r2SCAN run on monoclinic Cd2PdF8 (space group No. 12) finished: splitting of the top two valence bands = 0.02 eV
r2SCAN run on rutile GeO2 finished: splitting of the top two valence bands = 0.72 eV
r2SCAN run on BaV8O21 (space group P-1) finished: splitting of the top two valence bands = 0.03 eV
r2SCAN run on monoclinic YTaO4 (space group No. 14) finished: splitting of the top two valence bands = 0.00 eV
r2SCAN run on orthorhombic CsTl2CdF5 (space group No. 71) finished: splitting of the top two valence bands = 0.34 eV
r²SCAN+rVV10 run on C9H6FeO8 (space group P-1) finished: splitting of the top two valence bands = 0.04 eV
r2SCAN run on monoclinic TbYO2(O2) (space group No. 8) finished: splitting of the top two valence bands = 0.59 eV
r²SCAN+rVV10 run on TeSe2 (space group R-3m) finished: splitting of the top two valence bands = 0.26 eV